DFT results

compound & symmetry & functional & result \\
\hline
Ca3Ag8Sn & R3m & r²SCAN & number of electrons in occupied 4d states per Ag atom 9.9; occupied Ag 4d band centre relative to E$_F$ -5.03 eV; number of electrons in occupied 5s states per Sn atom 1.8; occupied Sn 5s band centre relative to E$_F$ -7.02 eV; number of electrons in occupied 5p states per Sn atom 3.6; occupied Sn 5p band centre relative to E$_F$ -2.25 eV \\
Y$_6$Ge$_2$BiTe$_3$ & C2/m, monoclinic & r2SCAN+rVV10 & unscreened Drude plasma frequency ħω_p 2.92 eV; minimum unscreened plasma energy over polarizations 2.69 eV; lowest plasmon energy 0.79 eV; interband threshold energy E$_{ib}$ 0.92 eV; width of the transparent window on the high-energy side of the plasmon 0.13 eV; solar absorptance α$_s$ (opaque) 63 % \\